First-principles data

[r2SCAN+rVV10] (0001)-oriented Ru with a (2×2) superstructure of hcp-bound O (one O per four surface Ru atoms), H2 adsorbed, 1.01 nm² cell: shortest H–Ru distance between the molecule and the surface (H in the molecule, Ru in the surface) = 1.75 Å, largest adsorption-induced H–H bond stretch in the molecule = 18 %, total Bader charge of the adsorbed molecule = -0.02 e